First-principles data

Formula & Space group & Theory & Result \\
\hline
Ba₃Ge₆O₉N₄ & P3, No. 143 & r2SCAN & energy of formation -1.76 eV per atom \\
Mn(N₂H₅)₂(SO₄)₂ & P1̄, No. 2 & r2SCAN+U+rVV10 & mean on site force constant (Mn) 141 N/m; mean on site force constant (N) 892 N/m; mean on site force constant (H) 263 N/m; mean on site force constant (S) 1215 N/m; mean on site force constant (O) 348 N/m \\